Simulation summary

With r2SCAN+rVV10, we obtain for the reaction CoCp(CO)2 → Co(C5H5)(CO)* + CO* (dissociative adsorption) on clean (111) surface of Cu (0.88 nm² cell) (remark: a structure isn't fully relaxed) a d(Co–C) at the TS (bond cleaved) of 2.42 Å and a lower bound on the imaginary mode frequency at the first-order saddle point of 211 cm^-1. With r2SCAN+rVV10, we obtain for the reaction CoCp(CO)2 → Co(C5H5)(CO)* + CO* (dissociative adsorption) on clean (111) surface of Al (1.10 nm² cell) a d(Co–C) at the TS (bond cleaved) of 2.39 Å and a lower bound on the imaginary mode frequency at the first-order saddle point of 112 cm^-1.